With HSE06, we obtain for Li interstitial migration in O4 Si1 Zr1 (I41/amd) (path: the lowest for long-range travel along one line, charge +1) (remark: not checked against measurements) a migration barrier Em of 0.08 eV, an activation volume for migration (positive when the barrier increases with pressure) of -0.4 Å3, a dE_m/dε for in-plane biaxial strain, (001) plane (ε > 0 in tension) of 2 meV/%, a lower limit over orientations of the slope of hopping barrier versus tensile strain, uniaxial loading along [100] of -16 meV/% and a largest (most positive) strain coefficient of the migration energy among orientations, under uniaxial tension along [100] of 19 meV/%.

Calculations on the band of the O-H stretch of hydrogen-bonded OH bonded to two Zn (one mode per cell) at the reacting site after the step O-SiH3* + H2O → O-SiH2(OH)* + H2 (earlier: SiH3(NiPr2) binds at O-H and loses NiPr2 as HNiPr2) on amorphous InGaZnO4 with 6.9 OH per nm² (1.2 nm² cell) with r2SCAN+rVV10 (remark: such values missed their lab check in r2SCAN+rVV10; one small patch, and a learned potential made the glass; the product may have lower forms; rough for a hydrogen-bonded group) yield an anharmonic vibrational frequency in the Morse approximation of 3441 cm⁻¹.

Calculations on an O atom (bonded to 2 In and 1 Ga; 2.68 Å from the defect) at interstitial H (charge -1; as a hydroxyl; nearest metals Zn at 2.6 Å, In at 2.6 Å, Ga at 2.6 Å, Zn at 2.6 Å and Ga at 2.7 Å) in amorphous In-Ga-Zn oxide (In:Ga:Zn = 5:1:3) with r2SCAN (remark: such values missed their lab check; a learned potential made the glass; it may ionize in a larger cell; metals trap two of the electrons, and in HSE06 such forms are almost never as stable as charge +1; includes a lasting rearrangement of the glass; the sign means little, as η is near 1) yield a ¹⁷O C_Q of 5.08 MHz and an asymmetry ηQ of the quadrupole coupling tensor of 0.92.

With CCSD(T)//ωB97X-D3(BJ), we obtain for Ti(NH2)3F + NH3 → Ti(NH2)4 + HF (gas-phase protonolysis) (remark: the same calculation in ωB97M-V missed its lab check on activation energies; the saddle lies below the separated products; its basis overbinds saddles with such heavy atoms, so the barrier is probably too low) an activation enthalpy ΔH‡ at 298 K for the singlet pathway from isolated reactants of 65.3 kJ/mol.